With HSE06 ΔSCF on r2SCAN+rVV10 geometries, we obtain for a Ga atom (in CH3Ga; bonded to C, and to 4 O of the surface) of the adsorbed product of the step O-H* + O-GaMe2* → (O)2GaMe* + CH4 (earlier: GaMe3 binds at O-H and loses Me as CH4) on hydroxylated rutile SnO₂(110) (OH_t 4.7 nm⁻², OH_br 4.7 nm⁻²) (coverage 0.78 per nm²) (remark: not checked against measurements; the product may have lower forms) a Ga 2p3/2 CLS (ref. Ga bound to 3 C in GaMe3 gas) of 0.10 eV.

With r2SCAN ΔSCF on r2SCAN+rVV10 geometries, we obtain for a surface Ga atom (bonded to 3 N, and to O of the adsorbate; level with the adsorbate-free surface's top heavy atom; one of 2 alike) beside reacted RuO4 (split into O3Ru (on Ga and N) and O (on Ga)) on bare GaN(10-10) (coverage 1.01 per nm²) (remark: its lab check passed, but had no case like this; other products may be lower) an E_B(Ga 2p3/2) − E_B(substrate Ga 2p3/2) of 0.21 eV, an initial-state component of the Ga 2p3/2 binding energy shift with respect to the substrate line of 0.04 eV and a core-hole screening contribution to the Ga 2p3/2 BE shift relative to the substrate signal of 0.17 eV.

Calculations on a surface Ga atom (bonded to 4 O, and to N of the adsorbate; 1.1 Å below the adsorbate-free surface's top heavy atom) beside the adsorbed product of the step O-Ga(NMe2)2* + H2O → O-Ga(NMe2)(OH)* + HNMe2 (earlier: Ga(NMe2)3 monomer binds at O-H and loses NMe2 as HNMe2) on a-InGaZnO₄ with OH coverage of 6.9 nm⁻² (coverage 0.86 per nm²) with r2SCAN ΔSCF on r2SCAN+rVV10 geometries (remark: its lab check passed, but had no case like this; one small patch, and a learned potential made the glass; the surface is metastable, as it has a lower form; the product may have lower forms) yield an E_B(Ga 2p3/2) − E_B(substrate Ga 2p3/2) of 0.28 eV, an initial-state component of the Ga 2p3/2 binding energy shift with respect to the substrate line of 0.03 eV and a core-hole screening contribution to the Ga 2p3/2 BE shift relative to the substrate signal of 0.25 eV.

With r2SCAN ΔSCF on r2SCAN+rVV10 geometries, we obtain for a Ga atom (in C2H6Ga; bonded to 2 C, and to 4 W of the surface) of the adsorbed product of the step GaMe3 → GaMe2* + Me* on clean W(110) surface (coverage 0.88 per nm²) (remark: not checked against measurements; the product may have lower forms) a work-function-corrected Ga 2p3/2 core-level shift relative to Ga bonded to 3 C in gaseous GaMe3 (adsorbate-free surface Φ added) of -2.15 eV, an initial-state part of the Ga 2p3/2 shift (relative to Ga bonded to 3 C in gaseous GaMe3, after adding the adsorbate-free surface's work function) of 1.17 eV and a final-state (screening) part of the Ga 2p3/2 shift (relative to Ga bonded to 3 C in gaseous GaMe3, after adding the adsorbate-free surface's work function) of -3.32 eV.

Calculations on a Ga atom (in C2H6Ga; bonded to H and C, and to 2 O of the surface) of the adsorbed product of the step O-GaEt2* → O-GaHEt* + CH2=CH2 (earlier: GaEt3 binds at O-H and loses Et as C2H6) on hydroxylated α-cristobalite SiO₂(101) (single silanols, 4.9 OH/nm²) (coverage 0.61 per nm²) with PBEsol ΔSCF on r2SCAN+rVV10 geometries (remark: not checked against measurements; the product may have lower forms) yield a Ga 2p3/2 core-level binding-energy shift relative to Ga bonded to 3 C in gaseous GaEt3 of 0.41 eV.

Calculations on a surface Ga atom (bonded to 3 O, and to Cl of the adsorbate; 0.1 Å below the adsorbate-free surface's top heavy atom; Ga-O 1.76 to 1.87 Å, Ga-adsorbate Cl 2.36 Å) beside reacted SiMe3Cl (split into C3H9Si (on O) and Cl (on Ga)) on bare β-Ga2O3(010) (coverage 0.73 per nm²) with PBEsol ΔSCF on r2SCAN+rVV10 geometries (remark: its lab check passed, but had no case like this; the surface is metastable, as it has a lower form; other products may be lower) yield an E_B(Ga 2p3/2) − E_B(substrate Ga 2p3/2) of 0.13 eV.

Calculations on a surface Ga atom (bonded to 3 As, and to Cl and Zr of the adsorbate; 0.6 Å below the adsorbate-free surface's top heavy atom) beside intact adsorbed ZrCl4 on pristine GaAs(110) (coverage 0.74 per nm²) with r2SCAN ΔSCF on r2SCAN+rVV10 geometries (remark: its lab check passed, but had no case like this) yield an E_B(Ga 2p3/2) − E_B(substrate Ga 2p3/2) of 0.29 eV, an initial-state component of the Ga 2p3/2 binding energy shift with respect to the substrate line of 0.07 eV and a core-hole screening contribution to the Ga 2p3/2 BE shift relative to the substrate signal of 0.22 eV.

With HSE06 ΔSCF on r2SCAN+rVV10 geometries, we obtain for a Ga atom (bonded to 3 C, and to O of the surface) of intact adsorbed GaMe3 on β-Si₃N₄(0001) (6.0 OH/nm², 6.0 NH/nm²) (coverage 0.67 per nm²) (remark: not checked against measurements; the surface is metastable, as it has a lower form) a Ga 2p3/2 CLS (ref. Ga bound to 3 C in GaMe3 gas) of -1.17 eV.

Calculations on a surface Ga atom (bonded to 3 As, and to O of the adsorbate; 0.6 Å below the adsorbate-free surface's top heavy atom) beside intact adsorbed acetic acid on pristine In₀.₅Ga₀.₅As(110) (coverage 0.69 per nm²) with HSE06 ΔSCF on r2SCAN+rVV10 geometries (remark: its lab check passed, but had no case like this; the alloy is an ordered stand-in) yield an E_B(Ga 2p3/2) − E_B(substrate Ga 2p3/2) of 0.15 eV.